Calculations on Ba2Ga3Ge (space group P6/mmm) with r2SCAN+D3(BJ) (remark: doubtful: it includes the strain energy of another functional's geometry) yield an enthalpy of mixing ΔH_mix from the P6/mmm end members BaGa2 and BaGe2 of -67.11 meV/atom.